Simulation summary

1. 6-coordinate surface site on α-AlF3(01-12), reaction Al* + 3 F* + 2 THF(g) → Al vacancy + AlF3(THF)2(g) at a top Al atom (originally bonded to 6 F), surface unit cell of 1.92 nm²: ωB97M-V//r²SCAN+rVV10 (remark: not checked against measurements) energy of the overall reaction per atom removed 2.98 eV
2. polar Pca2₁ phase of Hf0.5Zr0.5O2 with 3.12 cat.% Y and H on 1.56% of anion sites, stress-free, one SQS (Zr16Hf15YO63H), homogeneous switching, polar layers become spacers and spacers become polar: r²SCAN+rVV10 (remark: another path to the same state is lower) volume per cation at the transition state 35.96 Å^3, theoretical bandgap (at the transition state) 4.92 eV
3. lone Al adatom at a step of Rh(100) whose edge runs along a close-packed row: RPBE (remark: the same calculation in r2SCAN+rVV10 missed its lab check on barriers) migration barrier on the upper terrace, by hopping 0.930 eV, barrier to adatom hopping along the ascending step edge, on the lower terrace side 0.627 eV, E_hop for descent over the step (from the upper edge) 1.167 eV, step-edge (Ehrlich–Schwoebel) barrier for interlayer hopping, descent saddle minus terrace saddle 0.334 eV, step-edge exchange barrier for downward transport, referenced to the adatom at the upper edge 0.911 eV, Ehrlich–Schwoebel barrier for exchange (step-descent saddle energy minus terrace saddle energy) 0.077 eV
4. first transition state of OH⁻-induced aqueous scission of the Si-Si bond in SiH2(SiH3)-SiH3, a silicon cluster model, 1 further explicit water, etchant at 1 mol/L, associative path; at this point: Si-O forms: ωB97M-V/SMD//B3LYP-D4 (remark: the vibrations don't confirm a saddle) Si-Si WBO (bond to leaving group) 1, central Si atomic charge (IAO) 0.25 e, net atomic charge of the leaving Si from IAO population analysis 0.40 e, forming-bond Si–O Wiberg index 0.09
5. beta-Ga2O3, C on the O site next to a vacant O site, 3-fold Ga-coordinated O site (mean distance 1.91 Å) and 4-fold Ga-coordinated O site (mean distance 2.01 Å), total magnetic moment 1 μB for q = +1 and 0 μB for q = 0, metastable configuration for q = +1: r²SCAN + one-dimensional multiphonon theory with HSE06 coupling (remark: one charge is never the lowest (negative U); other routes probably dominate; depends on where the coupling is taken; such values missed their lab check badly, and real capture can be far faster) direct multiphonon electron capture cross-section at room temperature, charge state +1 6.8e-16 cm²
6. ZrHfO4 [Pc, monoclinic], Y on the Zr site next to a vacant O site, polar orthorhombic phase, Hf and Zr in alternate (001) planes, charge +2, spin 1/2, on the O site with 1 Hf and 2 Zr at a mean 2.11 Å, about C1 symmetry, nucleus: O with 1 Zr at 2.13 Å, 2 Hf at 2.18 Å and 1 Y at 2.79 Å, 2.62 Å from the atom with the most spin: HSE isotropic ¹⁷O hyperfine constant A_iso -8.28 MHz, uniaxial hyperfine constant b of the oxygen-17 nucleus (A∥ = a + 2b) -5.82 MHz, nuclear quadrupole coupling constant of ¹⁷O -1.52 MHz, EFG asymmetry parameter η 0.79, site spin magnetisation (Voronoi-cell integration) 0.032 electrons, atomic s spin population ρs (PAW sphere) 0.001 electrons
7. diamond (Fd-3m structure) in which germanium substitutes for 3.12% of the carbon atoms (5.5×10²¹ impurities per cubic centimeter), periodic neutral impurities, r2SCAN lattice of the undoped host, spin-orbit coupling neglected: HSE06 on r²SCAN geometries (remark: not checked against measurements) host-core-aligned shift of the valence band maximum (VBM) with doping 0.342 eV, spectral weight retained by the valence band edge 85 %, atom-projected weight of Ge at the valence band edge EV 9.2 %, shift of the conduction band minimum on doping, referenced to the host atomic cores -0.021 eV, conduction-band-edge spectral weight after doping 93 %, percentage contribution of germanium to the conduction band minimum (CBM) 8.3 %
8. RuO2 [P4_2/mnm, tetragonal], (110)-oriented surface, rutile structure, 15.8 Å thick slab, O-terminated on both sides, relaxed in a (1×1) surface cell, cleaved between atomic planes 0.70 Å apart, O atom 2.39 Å below the topmost atom: r²SCAN outward displacement from the ideal bulk position 0.01 Å, displacement parallel to the surface from the ideal bulk site 0.00 Å, net Bader charge -0.94 e, closest O-Ru contact 1.926 Å
9. reaction Mo(CH2CHCH2)Cp(CO)2* → Mo(CH2CHCH)Cp(CO)2* + H* on Mo(110) precovered with 9.1 CO per nm², 1.75 nm² surface supercell: harmonic transition-state theory on RPBE//rev-vdW-DF2 (remark: may be too fast, as any rise to the separated fragments isn't counted; the reactant is unbound in this method, so this means little) log₁₀ of the forward rate constant kf (s⁻¹) at 200 °C 9.2, log₁₀ of the forward rate constant kf (s⁻¹) at 300 °C 10.0, log₁₀ of the forward rate constant kf (s⁻¹) at 400 °C 10.6
10. BF3* on rutile SnO2(110) fluorinated with 4.7 on-top and 4.7 bridging F per nm², adsorbed without dissociation, 0.78/nm²: r²SCAN+rVV10 d_min(B_ads···F_surf), nonbonded 2.24 Å, largest change in boron-fluorine bond length on adsorption 0.013 Å
11. H/NiSi(010) with Ni/Si termination, H present as an atomic layer, axes b < a < c, 10.4 H atoms/nm²: rev-vdW-DF2 (remark: this method missed its lab check on pure metals) average H binding energy per atom relative to gas-phase ½ H2, negative when exothermic -0.35 eV
12. bilayer of GaSe-type Ga2SSe (S-Ga-Ga-Se from the bottom) on ZrS2 in AbC BaaB stacking, site order bottom to top, uppercase = anion, coherently strained layers: HSE06-D3(BJ) on r²SCAN+rVV10 geometries (remark: not checked against measurements) dipole potential step (upper vacuum relative to lower vacuum) 186.3 mV
13. theta-Al2O3, Hf on the Al site next to Mg on the Al site, ground-state structure at each charge state q: DD-r²SCAN (remark: not checked against measurements) (1+/0) donor level above the valence band 1.29 eV, pressure coefficient of ε(+1/0) − EV -9 meV/GPa, rate of change with pressure of EC − ET for the (+1/0) level 54 meV/GPa
14. AlN(10-10), with one NH2 on each top Al and one H on each top N, C atom (in C5H5Mg; bonded to H and 2 C; one of 2 alike) of the adsorbed product of the step N-H* + MgCp2 → N-Mg(C5H5)* + CpH, coverage 1.08 per nm²: HSE06 ΔSCF on r²SCAN+rVV10 geometries (remark: its lab check passed, but had no case like this; the product may have lower forms) C 1s binding energy (referenced to the vacuum level of the adsorbate-free surface, calibrated to one measured line) 288.40 eV
15. diffusion of the pair of substitutional Mn and a vacancy on Al sites along the (211) twin boundary in θ-CuAl2: RPBE (remark: not checked against measurements) energy change on moving the defect from bulk CuAl2 to the boundary (negative if energetically favourable) -0.56 eV
16. O-bound H⁺ at the 180° DW on (110) in o-Hf0.5Zr0.5O2 (Pca2_1), tetragonal pattern switched across the wall, aligned polar layers, cations layer-ordered with planes alternating along c, charge state +1, defect position (0.25, 0.75, 0.25) relative to the non-polar parent cell, O site of coordination 3, one defect per 74 Å² of wall, oxygen moving across the cation plane as the wall steps: r²SCAN on r²SCAN+rVV10 geometries (remark: not checked against measurements; depends on the cell's width) domain-wall motion barrier without the defect, for the same wall area 0.262 eV
17. F on N's site with added H near the interface of Al2O3 on GaN(0001), 4.7 Å deep in GaN, interface 1, Ga-face (0001) GaN/Al2O3: r²SCAN (remark: one site in one model; its depth differs with its charge; not checked against measurements) H binding energy (positive if bound) relative to interstitial H 5.1 Å into GaN, Fermi level at the GaN VBM -0.40 eV
18. amorphous In-Ga-O with In:Ga = 1:1, O atom (neighbours Ga at 1.98 Å (which has 5 O), In at 2.03 Å (4 O), In at 2.16 Å (5 O); 2.78 Å from the defect) at an O vacancy (charge +2; the missing O was bonded to 1 In and 2 Ga; nearest metals In at 2.4 Å, Ga at 2.9 Å, In at 3.3 Å, Ga at 3.4 Å and Ga at 3.5 Å): LAK ΔSCF on r²SCAN geometries (remark: not checked against measurements; a learned potential made the glass; includes a lasting rearrangement of the glass; without the cell's charged background, about 0.2 eV higher per unit of positive charge) O 1s core-level shift (CLS) from the mean O binding energy in the pristine film 0.03 eV
19. rhombohedral Bi2Se3, C on the Se site, 6c Wyckoff site, 3 Bi neighbors at an average of 2.85 Å, chemical potentials referenced to the elemental phases (Δμi = 0): rev-vdW-DF2 with HSE06 band edges (remark: not checked against measurements) defect formation energy with EF halfway between the VBM and CBM 5.17 eV, lowest-formation-energy charge state at midgap -1 e
20. monoclinic ZrO2 [P21/c], Ru on Zr's site, charge +1, spin 3/2, about C1 symmetry, nucleus: O with 1 Ru at 2.04 Å and 3 Zr at 2.21 to 2.51 Å, 2.04 Å from the atom with the most spin: r²SCAN on HSE06 geometries (remark: in a test radical the isotropic part was over 25% off the all-electron value) isotropic ¹⁷O hyperfine constant A_iso -6.39 MHz, uniaxial hyperfine constant b of the oxygen-17 nucleus (A∥ = a + 2b) 3.39 MHz
21. amorphous SiO2 containing one OH for every six silicon atoms (simulated as Si36O75H6), reaction Si-OH + H2S → Si-SH + H2O of one molecule with one Si-OH bond, at a representative 1.61 Å Si–O bond, with the attacked Si coordinated by 4 O, and the leaving O by 1 H and 1 Si at 117° to that bond: transition-state theory on r²SCAN+rVV10 (remark: not checked against measurements; the glass is a bond-switching model; the highest of 2 saddles; a higher saddle may lie on the way; no tunnelling or back reaction) log₁₀ A (pre-exponential factor A in s⁻¹, with zero-point correction, 25 °C) 11.3, intrinsic rate constant at 400 °C with the molecule in place at the bond (log10 of the value in s⁻¹) -1.9, log10 of the rate in s⁻¹, normalized per bond, at the equilibrium gas loading for 1 bar and 400 °C -8.1, log₁₀ A (pre-exponential factor A in s⁻¹, with zero-point correction, 400 °C) 11.8, intrinsic rate constant at 900 °C with the molecule in place at the bond (log10 of the value in s⁻¹) 4.1, log10 of the rate in s⁻¹, normalized per bond, at the equilibrium gas loading for 1 bar and 900 °C -2.4
22. clean (2 × 1) Si(001) surface, gain peak (mostly the O-H stretch of OH bonded to Si) in the infrared difference spectrum (after less before, reacting groups only, field normal to the surface, 20 cm-1 line width) of the step H2O(g) → OH* + H* (at the two atoms of one dimer (bare Si and bare Ge)), 2.4 nm² supercell: r²SCAN+rVV10 (remark: the product may have lower forms) harmonic vibrational frequency 3795 1/cm
23. O/Ru(0001) at θ = 1/4 ML, hcp hollow sites, (2×2), band of the antisymmetric deformation of CH3 bonded to C (2 modes per cell) at the reacting site after the step Pt(MeCp)Me3 → Pt(MeCp)Me2* + Me*, 1.0 nm² supercell: r²SCAN+rVV10 (remark: not checked against measurements; the product may have lower forms) per-cell infrared absorption intensity for light polarized normal to the surface 11 km/mol
24. α-quartz SiO2(0001) with 9.7 geminal SiOH/nm², band of the O-H stretch of hydrogen-bonded OH bonded to Si (the higher in wavenumber of 2 such; one mode per cell) at the reacting site after the step O-H* + SiMe3(NMe2) → O-SiMe3* + HNMe2, 1.4 nm² supercell: GGA-PBEsol (remark: such values missed their lab check in r2SCAN+rVV10; the product may have lower forms) harmonic vibrational frequency 3233 1/cm
25. gaseous GaMeF, name: fluoro(methyl)gallium: binary-encounter-Bethe (BEB) theory on G0W0 levels//ωB97X-D3(BJ) (remark: not checked against measurements) Maxwellian-averaged ionization rate coefficient at an electron temperature of 2 eV 2.1e-16 m³/s, Maxwellian-averaged ionization rate coefficient at an electron temperature of 3 eV 1.5e-15 m³/s, Maxwellian-averaged ionization rate coefficient at an electron temperature of 5 eV 9.2e-15 m³/s, Maxwellian-averaged ionization rate coefficient at an electron temperature of 10 eV 4.8e-14 m³/s
26. gaseous butylamine (BuNH2), C atom (bonded to 3 H and C), isolated, in vacuum: all-electron r²SCAN ΔSCF on r²SCAN+rVV10 geometries C 1s chemical shift referenced to the carbon atom bonded to 4 H in the free CH4 molecule -0.29 eV
27. NbC [Fm-3m, cubic], interstitial Si atom: r²SCAN (remark: not checked against measurements) solution energy of Si relative to bulk Si 6.04 eV
28. reaction Ti(HN(CH3)2)(N(CH3)2)2Cp(NH)* → Ti(N(CH3)2)2Cp(NH)* + HN(CH3)2* on N/Ti-terminated TiN(100): RPBE//rev-vdW-DF2 (remark: only an estimate, as no saddle converged; the top lies below the separated reactants or products) transition-state energy relative to the adsorbed reactant -0.20 eV
29. gas-phase abstraction Al(CH3CH(CH3)O)(CH3)2 + H → Al(CH3CH(CH3)O)(CH2)(CH3) + H2: transition-state theory with Eckart tunneling on ωB97M-V//ωB97X-D3(BJ) common logarithm of the limiting high-pressure reaction probability per collision at 100 °C -6.7, common logarithm of the limiting high-pressure reaction probability per collision at 200 °C -5.9, common logarithm of the limiting high-pressure reaction probability per collision at 300 °C -5.3, common logarithm of the limiting high-pressure reaction probability per collision at 400 °C -4.9
30. zircon-type HfSiO4, Al on the Si site next to a vacant O site, ground-state structure at each charge state q: DD-r²SCAN (remark: the supercell may bias an open shell's anisotropy; not checked against measurements) slope of the defect formation energy versus biaxial strain in the (001) plane (tensile positive) for charge state 0 8 meV/%, dE_f/dε for uniaxial stress ∥ [100] (ε > 0 in tension, q = 0, min. over orientations) -1 meV/%, rate of change of the formation energy with uniaxial-stress tensile strain along [100], q = 0, highest value over orientations 9 meV/%
31. Nb4N3 [I4/mmm, tetragonal], vanadium on the Nb site, lowest-energy inequivalent site: r²SCAN (remark: not checked against measurements) heat of solution of vanadium (references: bulk V and bulk Nb) 0.13 eV
32. amorphous In-Ga-Zn oxide (In:Ga:Zn = 1:1:2), O atom (bonded to 1 In and 3 Zn at 2.01 to 2.13 Å), defect-free, quenched sample 7: HSE06 on r²SCAN geometries (remark: such values missed their lab check; a learned potential made the glass) NQCC C_Q for ¹⁷O -1.98 MHz